Simulation summary

Al3NAs2 in P3m1 by PBE0 (remark: doubtful: the run may have ended in a false, metastable or unconverged electronic or spin state) => calculated band gap 0.39 eV
B1 InN by PET-OMat-S (machine-learned potential) => elastic Debye temperature 466.5 K; vs measured: InN (P63mc): Debye temperature = 660 K (calorimetric, fit over narrow temperature range, heat capacity Debye fit)